HgCd2ZnLa4Si4 [C2, #5], at 1.5 GPa by BLYP => density of electronic states g(E) within roughly 0.4 eV on either side of the Fermi level 0.628 states/eV per atom
ZrTa2Fe3 [P4/mmm], spins alternating (110) planes by DFT (r2SCAN) => density of electronic states g(E) within roughly 0.4 eV on either side of the Fermi level 0.756 states/eV per atom, largest on-site spin moment 1.381 μ_B, total energy with respect to the ferromagnetically initialised solution 64.41 meV per Fe atom
Cu2Ni3Ir [P-3m1, #164] by DFT (PBEsol) => density of electronic states g(E) within roughly 0.4 eV on either side of the Fermi level 1.285 states/eV per atom, spin polarization near EF -15.69 %, Hill shear modulus 94.00 GPa, Hill Young's modulus EH 247.9 GPa, single-crystal elastic constant C11 392.3 GPa, single-crystal elastic constant C12 163.2 GPa
Ni10Mn [C2/m, #12], +3.6% uniaxial strain along [010], other dimensions held by vdW-DF2 => density of electronic states g(E) within roughly 0.4 eV on either side of the Fermi level 1.473 states/eV per atom, spin polarization near EF -34.80 %, largest on-site spin moment 3.052 μ_B
Mn5B6 [Cmmm], spins ferromagnetic by DFT-LDA => density of electronic states g(E) within roughly 0.4 eV on either side of the Fermi level 0.724 states/eV per atom, spin polarization near EF 19.09 %
Mo2TiWTe8 [Imm2, #44] by DFT-LDA => density of electronic states g(E) within roughly 0.4 eV on either side of the Fermi level 0.459 states/eV per atom
CoTaTe2 [P2_1/c, #14], at 6 GPa by vdW-DF3-opt2 => density of electronic states g(E) within roughly 0.4 eV on either side of the Fermi level 0.720 states/eV per atom
Zr3Sc6SO2 [C2/m, #12], +4.5% shear strain between [001] and [010] by hybrid DFT (HSE06) => density of electronic states g(E) within roughly 0.4 eV on either side of the Fermi level 0.605 states/eV per atom, strain energy 6.041 meV atom⁻¹, τ 2.292 GPa